c-BN, vacant N site next to C incorporated on the B sublattice, charge +1, spin 1/2, about C3v symmetry, nucleus: B with 4 N at 1.55 to 1.58 Å, 2.46 Å from the atom with the most spin, mean of 3 alike by HSE06 hybrid DFT (remark: in a test radical the isotropic part was over 25% off the all-electron value) -> principal ¹¹B hyperfine value (smallest in size) 14.5 MHz, principal ¹¹B hyperfine value (middle in size) 15.2 MHz, principal ¹¹B hyperfine value (largest in size) 21.8 MHz, core-polarization part of the isotropic ¹¹B hyperfine coupling -1.86 MHz